First-principles data

BiSrBaCl in Cm | DFT (PBEsol) (remark: doubtful) | electron band mass: 0.39 m0
Ba2MgAl2As4 in C2/m, (010) surface, 6.1 Å film | DFT (PBEsol) (remark: doubtful: the cell's symmetry or starting geometry may have kept it from a lower structure) | theoretical band gap: 0.00 eV
La2O3 in R-3c, (0001) surface, 5.1 Å film | DFT (PBEsol) | ionization potential (IP): 3.41 eV
BiYLa in P4/nmm | r²SCAN+D3(BJ)+SOC | D(E) averaged from about 0.4 eV below to about 0.4 eV above EF: 0.887 states/eV per atom
CuNiMg2 in Fm-3m, Ir_Cu, 1 in 8 | r2SCAN meta-GGA | D(E) averaged from about 0.4 eV below to about 0.4 eV above EF: 0.442 states/eV per atom
Ti2Rh9Cu in P4/mmm, neutral H interstitial, 48-atom cell | r2SCAN meta-GGA | largest displacement magnitude among host-lattice atoms: 0.028 angstrom
Sn3S2Se4, nanosheet | DFT (PBEsol) | ionization potential (IP): 6.05 eV
Mg2CaPAs in P3m1, neutral As_i, 30-atom cell, from the pure elements | BEEF-vdW (remark: doubtful: it includes the strain energy of another functional's geometry) | formation energy E_f: 3.15 eV
(001) MgCaBa3 surface in Cmcm, 9.3 Å film | PET-MAD-S 1.6 (machine-learned potential) | γ_surf: 0.35 J/m^2
(110) GaCaI3 surface in C2/m, 19.4 Å film | HSEsol | theoretical Eg^dir: 3.704 eV
Al9CoMo2 in P1 | r²SCAN+rVV10 | D(E) averaged from about 0.4 eV below to about 0.4 eV above EF: 0.466 states/eV per atom
HfTiGe in P31m, neutral Ge vacancy (next to 3 Hf and 6 Ti), 27-atom cell, from the pure elements | r2SCAN meta-GGA | formation energy E_f: 3.67 eV
ordered Al0.75Ga0.25N in I-42m | MACE-MPA-0 (machine-learned potential) | cell volume per atom: 10.9 Å^3/atom
Ga5IrZr3 in P-62m | DFT (PBEsol) | E_f: -0.71 eV/atom
K2NaAg3C6N6 in P-31m | HSE06 hybrid DFT | theoretical largest Eg near the Fermi energy: 3.993 eV | theoretical occupied-unoccupied gap: 3.993 eV
(11-20) CuNi2Co surface in R-3m, 6.2 Å film | DFT (PBEsol) | net spin moment: 0.76 μB/atom
SnCuBa in P-6m2, neutral V_Ba, 24-atom cell, from the pure elements | PET-OMat-S (machine-learned potential) | formation energy E_f: 2.83 eV
SnNbHfS6 in P312, nanosheet, 1 layer | HSE06+D3(BJ) (remark: doubtful: the k-mesh, or the interpolation on it, may be too coarse) | electron work function: 5.77 eV
MoSi2-type AlCr2 | PBEsol+DMFT | largest long-lived d-shell local moment in the paramagnetic state: 0.271 Bohr magnetons | maximum short-time (τ = 0) d-shell moment: 1.954 Bohr magnetons
orthorhombic BeSiN2, Co_Si, 1 in 8 | HSE06 hybrid DFT (remark: doubtful: the cell isn't fully relaxed) | substitution energy E_sub: 5.98 eV
(101) In3La5 surface in I4/mcm, 8.3 Å film | HSE06 hybrid DFT | electron work function: 3.18 eV
Sn2TaSSe5 in P3m1, Sb_Sn (next to 6 Se), 1 in 8 | optB88-vdW (remark: doubtful: it includes the strain energy of another functional's geometry) | substitution energy E_sub: 0.68 eV
HfS2, Te_S in a sheet, 1 in 24 | r2SCAN meta-GGA | ionization potential (IP): 6.50 eV
ZnSiO3 ilmenite | PBEsol+SOC | theoretical largest Eg near the Fermi energy: 3.915 eV | theoretical occupied-unoccupied gap: 3.915 eV